Within r2SCAN meta-GGA, Pt₂Rh₂La₅ [#64] is found to have an average partial charge on lanthanum by Bader partitioning of 1.33 e, an average partial charge on rhodium by Bader partitioning of -1.57 e and an average partial charge on platinum by Bader partitioning of -1.76 e.
Within r2SCAN meta-GGA, Mn₂Zr₂Ge₂C [#139] is found to have a cell volume per atom of 15.5 Å3/atom.
BaTlBr₃ [#63] was studied in r2SCAN + SOC, where its valence-band spin-splitting energy equals 0.00 meV, its valence-band spin-splitting constant equals 0.00 eV Å, its spin splitting of the conduction band equals 0.00 meV and its conduction-band spin-splitting coefficient α equals 0.00 eV Å.
Sc₅SeS₄ [#166] was studied in r2SCAN meta-GGA, where its small-sphere absorption in water over the 400–700 nm range equals 51 μm²/μm³ and its small-sphere absorption in water over the 700–1350 nm range equals 4.5 μm²/μm³.
Within HSE06 hybrid DFT, PrSmCl3 [C2/m] (remark: 4f levels left out) is found to have a calculated minimum direct band gap of 1.12 eV.
Within r2SCAN+rVV10, C₁₀H₁₀AgF₆N₄PS [#18] is found to have an electron effective mass along the a axis of 2.6 m₀, an effective mass of electrons along the crystallographic c axis of 28 m₀ and an effective electron mass in the b direction of 32 m₀.
RhFe₃O [#221] was studied in r2SCAN meta-GGA, where its imaginary dielectric function ε_2 (interband only) at 3 eV equals 13 and its imaginary dielectric function ε_2 (interband only) at 5 eV equals 6.5.
NpCs₂Br₅Cl [#107] was studied in r2SCAN+U, where its average partial charge on cesium by Bader partitioning equals 0.88 e, its average partial charge on neptunium by Bader partitioning equals 2.18 e, its average partial charge on bromine by Bader partitioning equals -0.65 e and its average partial charge on chlorine by Bader partitioning equals -0.68 e.